Simulation summary

According to PBEsol, a substitutional phosphorus impurity at the arsenic site in MoAs [#194] (6.25% P substitution) has a unit cell dimension a of 3.308 Å, a lattice parameter c of 13.29 Å, an average bond length at the dopant site (6 nearest neighbors) of 2.444 Å and a relative change in volume per atom of -0.632 %.